Computed values

## amorphous HfO2 film surface with an areal OH density of 6.7/nm², reaction [C6H6N]* + InMe3 → Me* + [C6H6N]InMe2 (InMe3 = trimethylindium) at a full inhibitor layer of aniline (bound by aniline + OH* → C6H6N* + H2O; 4.2 per nm²), supercell area 1.19 nm², p_gas = 10 Pa
transition-state theory on rev-vdW-DF2//r²SCAN+rVV10 results
remark: not checked against measurements; one patch of a glass that a learned potential made; with estimated vibrations
log10 of the forward rate constant from the adsorbed state (s⁻¹) at 250 °C: -7.4